Calculated properties

orthorhombic lead zirconium oxide (PbZrO3) (Pbam), Cr on the Pb site (Cr_Pb), 4g Wyckoff position, first coordination shell of 4 oxygen atoms at an average distance of 2.50 Å; G0W0 from r2SCAN + r2SCAN relaxation energies (remark: less sure for a partly filled d or f shell; a charge may not be stable; the carriers may be the host's own; the host's gap is unsure; not converged with the cell's size; not checked against measurements); charge-state transition level (4+/3+) referenced to the VBM 0.15 eV
amorphous ternary oxide containing indium and gallium in a mole ratio of 1 to 1, O atom (bonded to 2 In and 1 Ga; 2.90 Å from the defect) at an O vacancy (charge 0; the missing O was bonded to 2 In and 2 Ga; nearest metals In at 2.0 Å, Ga at 2.0 Å, Ga at 2.4 Å, In at 2.9 Å and In at 3.4 Å); HSE06 on r2SCAN geometries (remark: such values missed their lab check; a learned potential made the glass; the sign means little, as η is near 1); ¹⁷O QCC (C_Q) 5.38 MHz
amorphous ternary oxide containing indium and zinc in a mole ratio of 2 to 1, In atom (bonded to 5 O at 2.07 to 2.16 Å), defect-free, melt-quenched sample 4; LAK on r2SCAN geometries (remark: such values missed their lab check, which had only other elements; a learned potential made the glass); C_Q (e²qQ/h) of ¹¹⁵In 187 MHz
vitreous HfAl2O5, reaction Al-O + H2 → Al-H + H-O of one molecule with one Al-O bond, TS, typical Al–O bond of 1.79 Å, attacked Al: 4 O, leaving O: 1 Al, 2 Hf at 120°, 128° to the bond; r2SCAN+rVV10 (remark: a learned potential made the glass; other bonds change too; the attacked bond doesn't fully break); imaginary-mode wavenumber with the rest of the host held rigid 660 cm-1; d(Al–O) between the attacked and leaving atoms 1.90 angstrom; Al–H distance (attacked atom to the molecule's attacking atom) 1.99 angstrom; H···H distance (attacking atom of the molecule to transferred atom) 1.26 angstrom; leaving O–transferred H separation 1.10 angstrom